Calculated properties

Crystal, System, Functional, Remark, Result
4-layer stack of BN in Ab Ca Ab Bc stacking, "stacking written from the bottom layer up, anion sites capitalized", rev-vdW-DF2, not checked against measurements, spacing between the facing atomic planes of layers 1 and 2 (from the bottom) 3.270 Å; spacing between the facing atomic planes of layers 2 and 3 (from the bottom) 3.259 Å; spacing between the facing atomic planes of layers 3 and 4 (from the bottom) 3.272 Å
a 6-layer stack of WSe2 in AbA BcB CaC AbA BcB CaC stacking, "sites lettered from the bottom, anions in capitals", rev-vdW-DF2, not checked against measurements, spacing between the facing atomic planes of layers 1 and 2 (from the bottom) 3.184 Å; spacing between the facing atomic planes of layers 2 and 3 (from the bottom) 3.184 Å; spacing between the facing atomic planes of layers 3 and 4 (from the bottom) 3.186 Å; spacing between the facing atomic planes of layers 4 and 5 (from the bottom) 3.185 Å; spacing between the facing atomic planes of layers 5 and 6 (from the bottom) 3.184 Å
"MoS2 (4 layers, AbA BcB CaC BcB from bottom to top)", "stacking written from the bottom layer up, anion sites capitalized", rev-vdW-DF2, not checked against measurements, spacing between the facing atomic planes of layers 1 and 2 (from the bottom) 3.018 Å; spacing between the facing atomic planes of layers 2 and 3 (from the bottom) 3.017 Å; spacing between the facing atomic planes of layers 3 and 4 (from the bottom) 3.018 Å